We ran HSE06 on TlSbTe2 (R-3m) and found that its computed smallest direct band-gap energy E<sub>g</sub>,dir is 0.45 eV, its computed E<sub>g</sub>^SOC is 0.18 eV, its theoretical density is 7.10 g/cc and its ΔE vs. competing phases is -20 meV per atom. Measurements on it find a density of 7.34 g/cm³ (X-ray density).
We ran r2SCAN on Al<sub>2</sub>MgSc (P4/mmm) (species: N2 O2) and found that its energy release (−ΔE) on reactive uptake of N<sub>2</sub> is 6.86 eV per molecule, its first-step N<sub>2</sub> uptake by mass is 3.8 %, its energy release (−ΔE) on reactive uptake of O<sub>2</sub> is 11.89 eV per molecule and its first-step O<sub>2</sub> uptake by mass is 13.0 %.
When tantalum triselenide (P2<sub>1</sub>/m) is calculated with r²SCAN+D4, the bulk modulus B<sub>0</sub> is 44 GPa.
We ran r²SCAN+rVV10 on Sn<sub>2</sub>Ag<sub>3</sub> (Pnma) and found that its E<sub>form</sub> is 0.07 eV atom⁻¹.
When CuGd<sub>3</sub>O<sub>6</sub> (Cmc2<sub>1</sub>) is calculated with r²SCAN+U (remark: the magnetic order is undecided), the net magnetization is 1.90 Bohr magnetons per atom.
We ran PBEsol on the (11-26) surface of BaCu4As2 (R-3m) and found that its WF is 3.63 eV.
We ran r²SCAN+rVV10 on InCdAsTe (11-20) (R3m) and found that its ionization potential (IP) is 5.31 eV.
We ran r2SCAN on Zn<sub>3</sub>Co<sub>2</sub>Hf<sub>3</sub> (P-62m) and found that its largest site-resolved magnetic moment is 0.78 μ_B, its magnetization is 0.00 T, its Fermi-level spin polarization magnitude is 0.00 % and its lowest energy among non-FM spin configurations, referenced to FM is -18 meV per magnetic atom.
We ran r2SCAN on the (112) surface of SrZn3Ga (I4mm) and found that its γ<sub>surf</sub> is 0.91 J m⁻².
We ran r²SCAN+rVV10 on ScSbO<sub>3</sub> (R3m) and found that its E<sub>form</sub> is -2.62 eV atom⁻¹.
When Bi16TiSn15O56 (P-1) is calculated with r2SCAN, the net magnetization is 0.00 Bohr magnetons per atom.
We ran r2SCAN on Zn<sub>2</sub>Au<sub>5</sub>Ag<sub>5</sub> (311) (C2/m) and found that its γ<sub>surf</sub> is 0.90 J m⁻².